{"compound": "Ti-Cu compound TiCu2", "space_group": "Cmcm", "system": "uniaxial [001] strain of -0.75%", "method": "PBEsol", "density of states within about 0.2 eV of the Fermi level [states/eV per atom]": 0.543, "energy relative to the unstrained cell [meV/atom]": 0.473, "uniaxial stress, positive in tension [GPa]": -1.690}